HSE06 predicts that substitutional Co in diamond-cubic germanium (space group Fd-3m, No. 227) (at the measured lattice, charge -2, spin 3/2, about Td symmetry, nucleus: Ge with 1 Co at 2.35 Å and 3 Ge at 2.45 Å, 2.35 Å from the atom with the most spin, mean of 4 alike) (remark: the isotropic part lacks core polarization) has a germanium-73 hyperfine tensor eigenvalue closest to zero of -8.58 MHz, a germanium-73 hyperfine tensor eigenvalue with the middle absolute value of -8.98 MHz and a germanium-73 hyperfine interaction along the principal axis of strongest coupling of -8.98 MHz.